Calculated properties

Formula; Space group; Case; Theory; Remark; Result
Y₅FeAg₄; P4/mmm, #123; -; MACE-MPA-0 (machine-learned potential); -; "elastic constant C44 33.32 GPa; Poisson's ratio (Hill average) 0.290; longitudinal speed of sound in a polycrystal 3.991 km/s; transverse speed of sound in a polycrystal 2.171 km/s; elastic Debye temperature 251.7 K"
SiSe₂; P3̄m1, #164; -; PET-OMat-S+D3(BJ) (machine-learned potential); -; "elastic constant C44 13.03 GPa; Poisson's ratio (Hill average) 0.275"
Sr₅Cd; P4/mmm, #123; -; SevenNet-0 (machine-learned potential); -; "elastic constant C44 9.06 GPa; Poisson's ratio (Hill average) 0.273; longitudinal speed of sound in a polycrystal 2.818 km/s; transverse speed of sound in a polycrystal 1.575 km/s; elastic Debye temperature 143.9 K"
LiBa₂CuO₄; P4/mmm, #123; at the lattice parameters of LiSr₂CuO₄; N12; -; "elastic constant C44 84.64 GPa; Poisson's ratio (Hill average) 0.316; longitudinal speed of sound in a polycrystal 6.225 km/s; transverse speed of sound in a polycrystal 3.228 km/s; elastic Debye temperature 458.4 K"
TaWNb2Si4As4; I4mm; -; PET-OMat-S (machine-learned potential); -; "elastic constant C44 93.63 GPa; Poisson's ratio (Hill average) 0.243; longitudinal speed of sound in a polycrystal 5.896 km/s; transverse speed of sound in a polycrystal 3.435 km/s; elastic Debye temperature 448.8 K"
Hf3TaSn2; P-3m1; -; PET-OMAD-S (machine-learned potential); -; "elastic constant C44 28.04 GPa; Poisson's ratio (Hill average) 0.366; longitudinal speed of sound in a polycrystal 3.706 km/s; transverse speed of sound in a polycrystal 1.702 km/s; elastic Debye temperature 209.5 K"
BaCaCo2Si2; P4mm; -; MACE-MPA-0 (machine-learned potential); doubtful: it relaxed to a cell whose proportions differ from the given one's by over 8%; "elastic constant C44 19.59 GPa; Poisson's ratio (Hill average) 0.236; longitudinal speed of sound in a polycrystal 3.938 km/s; transverse speed of sound in a polycrystal 2.314 km/s; elastic Debye temperature 272.5 K"
BaMgPH; P4/nmm; -; SevenNet-0 (machine-learned potential); -; "elastic constant C44 16.30 GPa; Poisson's ratio (Hill average) 0.301; longitudinal speed of sound in a polycrystal 4.422 km/s; transverse speed of sound in a polycrystal 2.359 km/s; elastic Debye temperature 273.6 K"
Mn₂CoAl₃; P4/mmm, #123; -; PET-OMat-S (machine-learned potential); -; "elastic constant C44 125.1 GPa; Poisson's ratio (Hill average) 0.247; longitudinal speed of sound in a polycrystal 7.070 km/s; transverse speed of sound in a polycrystal 4.099 km/s; elastic Debye temperature 580.8 K"
Zr₃Pt₂NiSi₃; P3m1, #156; -; PET-OMat-S (machine-learned potential); -; "elastic constant C44 71.47 GPa; Poisson's ratio (Hill average) 0.300; longitudinal speed of sound in a polycrystal 5.548 km/s; transverse speed of sound in a polycrystal 2.965 km/s; elastic Debye temperature 374.6 K"
Zr₈CoNiGa₂; P422, #89; -; MACE-MPA-0 (machine-learned potential); -; "elastic constant C44 40.52 GPa; Poisson's ratio (Hill average) 0.353; longitudinal speed of sound in a polycrystal 4.677 km/s; transverse speed of sound in a polycrystal 2.227 km/s; elastic Debye temperature 277.1 K"
ordered In₀.₈Al₀.₂As₀.₂Sb₀.₈; R3m, #160; -; PET-OMAD-S (machine-learned potential); -; "elastic constant C44 20.09 GPa; Poisson's ratio (Hill average) 0.290; Vickers hardness (empirical estimate) 3.367 GPa; longitudinal speed of sound in a polycrystal 3.730 km/s; transverse speed of sound in a polycrystal 2.028 km/s; elastic Debye temperature 211.9 K"
TaPd₇; I4/mmm, #139; -; SevenNet-0 (machine-learned potential); -; "elastic constant C44 63.50 GPa; Poisson's ratio (Hill average) 0.376; longitudinal speed of sound in a polycrystal 4.293 km/s; transverse speed of sound in a polycrystal 1.911 km/s; elastic Debye temperature 257.2 K"
Rh₂CoAl₄; P4/mmm, #123; -; MACE-MPA-0 (machine-learned potential); -; "elastic constant C44 83.02 GPa; Poisson's ratio (Hill average) 0.288; longitudinal speed of sound in a polycrystal 6.502 km/s; transverse speed of sound in a polycrystal 3.548 km/s; elastic Debye temperature 484.0 K"
TiNi₆Zn; P6̄m2, #187; -; SevenNet-l3i5 (machine-learned potential); -; "elastic constant C44 49.04 GPa; Poisson's ratio (Hill average) 0.357; longitudinal speed of sound in a polycrystal 5.730 km/s; transverse speed of sound in a polycrystal 2.699 km/s; elastic Debye temperature 400.4 K"
V₄MnIr₅; P4/mmm, #123; -; MACE-MPA-0 (machine-learned potential); -; "elastic constant C44 115.1 GPa; Poisson's ratio (Hill average) 0.290; longitudinal speed of sound in a polycrystal 5.099 km/s; transverse speed of sound in a polycrystal 2.773 km/s; elastic Debye temperature 383.3 K"
CdRhF6; P-31c; -; MACE-MPA-0 (machine-learned potential); -; "elastic constant C44 24.38 GPa; Poisson's ratio (Hill average) 0.275; longitudinal speed of sound in a polycrystal 3.283 km/s; transverse speed of sound in a polycrystal 1.829 km/s; elastic Debye temperature 246.7 K"
Co4Cu3; R-3m; -; SevenNet-l3i5 (machine-learned potential); -; "elastic constant C44 59.19 GPa; Poisson's ratio (Hill average) 0.361; longitudinal speed of sound in a polycrystal 5.739 km/s; transverse speed of sound in a polycrystal 2.680 km/s; elastic Debye temperature 399.4 K"
Al4B3As7; R3m; -; PET-OMAD-S (machine-learned potential); -; "elastic constant C44 42.81 GPa; Poisson's ratio (Hill average) 0.260; Vickers hardness (empirical estimate) 7.145 GPa; longitudinal speed of sound in a polycrystal 5.907 km/s; transverse speed of sound in a polycrystal 3.365 km/s; elastic Debye temperature 418.3 K"
V₂CrTi; P4/mmm, #123; -; HISS; -; elastic constant C44 -76.46 GPa
CdSb₂S₄; R3̄m, #166; -; PET-MAD-S 1.6+D3(BJ) (machine-learned potential); -; "elastic constant C44 21.30 GPa; Poisson's ratio (Hill average) 0.299"
NaLi2LaP2; P-3m1; -; PET-OMAD-S (machine-learned potential); -; "elastic constant C44 43.18 GPa; Poisson's ratio (Hill average) 0.191; longitudinal speed of sound in a polycrystal 5.355 km/s; transverse speed of sound in a polycrystal 3.309 km/s; elastic Debye temperature 409.1 K"
MgSc₂SiN₄; I4̄2m, #121; at the lattice parameters of MgGa₂SiN₄; SevenNet-0 (machine-learned potential); -; "elastic constant C44 61.11 GPa; Poisson's ratio (Hill average) 0.442; longitudinal speed of sound in a polycrystal 8.447 km/s; transverse speed of sound in a polycrystal 2.734 km/s; elastic Debye temperature 413.8 K"
Mg₄IrNiIn₂; P6̄m2, #187; at the lattice parameters of Mg₄IrPtIn₂; MACE-MPA-0 (machine-learned potential); -; "elastic constant C44 25.21 GPa; Poisson's ratio (Hill average) 0.317; longitudinal speed of sound in a polycrystal 3.937 km/s; transverse speed of sound in a polycrystal 2.037 km/s; elastic Debye temperature 250.1 K"